{"formula": "wurtzite AlN with 12.5% Ca and 12.5% Zr on the cation sublattice", "case": "cell and ions relaxed to zero stress, single Al36Ca6Zr6N48 SQS cell", "xc": "LDA", "remark": "the same calculation in r2SCAN+rVV10 missed its lab check", "electromechanical coupling kt² [%]": 16.5}
{"formula": "B-doped wurtzite Al0.75Sc0.25N with B on 8.33% of cation sites", "case": "(0001) film, in-plane biaxial strain +2%, a single quasi-random Al32Sc12B4N48 configuration", "xc": "PBEsol", "remark": "the same calculation in r2SCAN+rVV10 missed its lab check", "electromechanical coupling kt² [%]": 29.9}